First-principles data

With HISS, we obtain for substitutional indium (In_Al) near the interface in an amorphous Al2O3-on-InGaZnO4 stack, both layers amorphous (4.5 Å into the amorphous Al2O3 from interface 2, at a site bonded to 5 O) (remark: one site in one model; shallow levels aren't counted) a stable charge state q for any EF in the a-InGaZnO4 gap of 0.00 e.

Calculations on substitutional silicon (Si_Ga) near the interface in an amorphous SiO2-on-InGaZnO4 stack, both layers amorphous (0.7 Å into the amorphous InGaZnO4 from interface 2, at a site bonded to 4 O) with TASK (remark: one site in one model; shallow levels aren't counted) yield a stable charge state q for any EF in the a-InGaZnO4 gap of 1 e.